Computed values

When the (001) face of NaCl-type NdP (film 5.8 angstroms in thickness) is calculated with HSE06, the ionization potential is 3.87 eV. When chromium replacing vanadium (Cr_V) in ZrV4Mo intermetallic (space group No. 216) (1/16 substitution) is calculated with HSE06, the substitutional energy is 0.73 eV. When ruthenium replacing iron (RuFe) (site 1 of 4) in Mn3Fe4 intermetallic (space group No. 160) (with 6.25% ruthenium) is calculated with r2SCAN (remark: not the ground state), the a is 2.667 angstrom, the unit cell dimension c is 45.96 angstrom, the average distance from the dopant site to its 12 nearest neighbors is 2.657 angstrom and the per-atom volume change ΔV/V0 is 5.435 %. When germanium replacing silicon (GeSi) in calcium iron silicide (CaFe2Si2) (space group No. 139) (1/10 substitution) is calculated with r2SCAN, the a is 3.861 angstrom, the unit cell dimension c is 10.55 angstrom, the average distance from the dopant site to its 4 nearest neighbors is 2.433 angstrom and the per-atom volume change ΔV/V0 is 0.778 %. When the (001) surface of GeO2 (space group C2/m) (15.1 Å film) is calculated with HSE06, the surface energy γ is 0.58 J m⁻². We ran HSE06 on the (100) face of Pt8In intermetallic (space group No. 139) (film 16.8 angstroms in thickness) (remark: doubtful: it includes the strain energy of another functional's geometry) and found that its surface energy γ is 2.06 J m⁻². When K2MoOF5 (space group No. 107) is calculated with r2SCAN, the mean atomic volume is 16.2 Å3/atom. When manganese iron silicide (MnFeSi) (space group No. 189) is calculated with r2SCAN, the lowest zone-centre optic mode frequency (negative when imaginary) is 137.8 cm⁻¹.